Computed values

## Cu2SiO4 in I-42d, ε_biax = +0.8% in the (001) plane
PET-OMat-S (machine-learned potential) results
remark: without LO-TO splitting
highest optical phonon frequency at Γ: 857 cm⁻¹

## Se2O in C2
MACE-MPA-0+D3(BJ) (machine-learned potential) results
remark: without LO-TO splitting
highest optical phonon frequency at Γ: 455 cm⁻¹

## RbLiSnCl6 in P312, ε_biax = -0.8% in the (0001) plane
DFT (PBEsol) results
remark: without LO-TO splitting
highest optical phonon frequency at Γ: 320 cm⁻¹

## Al3BN2P2 in P-4m2, +2.4% equibiaxial strain in (001), other strain components zero
HSE06 hybrid DFT results
remark: without LO-TO splitting
highest optical phonon frequency at Γ: 711 cm⁻¹

## magnesium boronitride in P4/mmm, ε_biax = +3% in the (001) plane
DFT (PBEsol) results
remark: without LO-TO splitting
highest optical phonon frequency at Γ: 1722 cm⁻¹

## Au4Cr in I4/m
r2SCAN meta-GGA results
remark: not the ground state; without LO-TO splitting
highest optical phonon frequency at Γ: 174 cm⁻¹

## BaSnS2 in P21/m
r2SCAN meta-GGA results
remark: without LO-TO splitting
highest optical phonon frequency at Γ: 243 cm⁻¹

## B5N2P2As in Imm2
MACE-MPA-0 (machine-learned potential) results
remark: doubtful: it relaxed to a cell whose proportions differ from the given one's by over 8%; without LO-TO splitting
highest optical phonon frequency at Γ: 865 cm⁻¹

## CrB-type nickel monoboride, -3% axial strain in the [010] direction
DFT (PBEsol) results
remark: without LO-TO splitting
highest optical phonon frequency at Γ: 802 cm⁻¹

## ScAlN2 in R3m, +1% axial strain in the [0001] direction
DFT (PBEsol) results
remark: without LO-TO splitting
highest optical phonon frequency at Γ: 678 cm⁻¹

## gallium orthoniobate in F-43m, +1.5% axial strain in the [110] direction
DFT (PBEsol) results
remark: without LO-TO splitting
highest optical phonon frequency at Γ: 1009 cm⁻¹

## KLiPdCl6 in P312, -2.4% equibiaxial strain in (11-20), other strain components zero
DFT (PBEsol) results
remark: without LO-TO splitting
highest optical phonon frequency at Γ: 357 cm⁻¹

## RbKAuAs in Ama2
PET-MAD-S 1.6 (machine-learned potential) results
remark: without LO-TO splitting
highest optical phonon frequency at Γ: 203 cm⁻¹

## Sr6AlFeO2 in Fm-3m, uniaxially strained by -1.5% along [111], zero transverse strain
DFT (PBEsol) results
remark: without LO-TO splitting
highest optical phonon frequency at Γ: 310 cm⁻¹

## BiTeF in P63mc
r2SCAN meta-GGA results
remark: without LO-TO splitting
highest optical phonon frequency at Γ: 213 cm⁻¹

## GaAl2P2As in P3m1, -1% uniaxial strain along [11-20]
DFT (PBEsol) results
remark: without LO-TO splitting
highest optical phonon frequency at Γ: 434 cm⁻¹